Simulation summary

Formula	Space group	System	Theory	Remark	Result
orthorhombic La-Pt-Zn compound LaPt4Zn	Cmmm, No. 65	Mg substituting for Zn, 1 of 6 replaced	hybrid DFT (HSE06)	-	electronic DOS in a window of about ±0.4 eV centered on the Fermi energy 0.328 states/eV per atom
tetragonal Pt-Pd-Sn compound Pt6PdSn	P4/mmm, No. 123	neutral Sn-on-Pd antisite defect, relative to the pure elements, supercell of 32 atoms	hybrid DFT (HSE06)	doubtful: it includes the strain energy of another functional's geometry	defect formation energy -1.64 eV
rhombohedral Sn3Ge3Si8	R3m, No. 160	As substituting for Ge (site 3 of 3), 1 of 9 replaced	PET-OMAD-S (machine-learned potential)	-	substitution energy 0.47 eV
orthorhombic Y-Ag-Zn compound Y5AgZn2	Fmmm, No. 69	-	r2SCAN+SOC	-	electronic DOS in a window of about ±0.4 eV centered on the Fermi energy 1.041 states/eV per atom